{"formula": "K2MnRhH6", "sg": "Fm-3m, #225", "xc": "r²SCAN", "theoretical band gap [eV]": 0.00}
{"formula": "monoclinic TlS", "sg": "C2/c, #15", "xc": "r2SCAN+rVV10", "magnetic moment [μB/atom]": 0.00}
{"formula": "Fe7Si", "sg": "Pm-3, #200", "xc": "r²SCAN", "formation energy [eV/atom]": -0.05}
{"formula": "TlSeIO7", "sg": "P1, #1", "xc": "a learned potential, on a structure that the potential relaxed and DFT didn't", "volume by a learned potential, on a structure that it relaxed and DFT didn't [Å³ per atom]": 14.18, "formation energy by a learned potential, on a structure that it relaxed and DFT didn't [eV per atom]": -0.612, "energy above rivals by a learned potential, on a structure that it relaxed and DFT didn't [meV per atom]": 0.0}
{"formula": "PbLa7Cu16O32", "sg": "P1, #1", "xc": "r2SCAN+U", "volume [Å³/atom]": 11.9}
{"formula": "Ba2Ta2O7", "sg": "Cmcm, #63", "xc": "HSE", "volume [Å³/atom]": 14.8}
{"formula": "CsLi3I4", "sg": "Cmcm, #63", "xc": "r²SCAN", "bulk modulus [GPa]": 15}
{"formula": "Sr4Ti2SnO10", "sg": "Cmce", "xc": "HSE", "formation energy [eV/atom]": -2.93}
{"formula": "Po4O4(SeO3)(TeO3)3", "sg": "P1", "xc": "r2SCAN+rVV10", "bulk modulus [GPa]": 61}
{"formula": "Ru9Zn7Sb8", "sg": "Fm-3m, #225", "xc": "r²SCAN", "shear modulus [GPa]": 77, "Young's modulus [GPa]": 197}
{"formula": "LuHf2ON3", "sg": "Cmcm, #63", "xc": "r²SCAN", "magnetic moment [μB/atom]": 0.00}
{"formula": "Ag7MgAl7TcF32", "sg": "P1, #1", "xc": "r²SCAN", "bulk modulus [GPa]": 68}
{"formula": "Mg3B4", "sg": "P63/mmc, #194", "xc": "r²SCAN", "density [g/cm³]": 2.44, "energy above competing phases [meV/atom]": 5, "cohesive energy [eV/atom]": 4.42, "states at Fermi level [per eV per atom]": 0.23}
{"formula": "LiAuGa2O4", "sg": "P-3m1", "case": "Zn on Ga's site", "xc": "the study of a defect (r2SCAN, against HSE06's band edges)", "defect's formation energy in mid-gap, under the growth that favours it [eV]": -0.69}
{"formula": "V2O5", "sg": "C2/m", "xc": "r²SCAN", "mean surface energy of the equilibrium shape [J/m²]": 0.21, "share of the equilibrium shape on its main form of face [%]": 54, "flatness of the equilibrium shape": 2.36, "elongation of the equilibrium shape": 1.43, "sphericity of the equilibrium shape": 0.69, "formation energy of a 5 nm particle [eV per atom]": -2.436}
{"formula": "Sc4Se3SCl4", "sg": "P2/c, #13", "xc": "r2SCAN+D4", "formation energy [eV/atom]": -2.23}